| crystal | space group | theory | mean distance from the Hf site to its first shell of neighbours [Å] |
|---|---|---|---|
| HfO2 | No. 12 | DFT (r2SCAN) | 2.069 |